crystal, symmetry, method, result
Pd2PtTe6, R-3, PET-OMAD-S (machine-learned potential), volume per atom 23.9 Å3/atom
K2Li2SSe, P4mm, GGA-PBEsol, total (electronic + ionic) dielectric constant 8.4
Cd4ZnSSe4, R3m, PBE0, "calculated direct gap E_g,dir 2.234 eV"
CsLi2N, P1, r²SCAN, heat of formation -0.19 eV/atom